Simulation summary

Task: estimate the HSE06 hybrid DFT result for Ti4SiSn (C2/m) (on the lattice of Ti4AlSn).
Answer: computed Eg 0.0 eV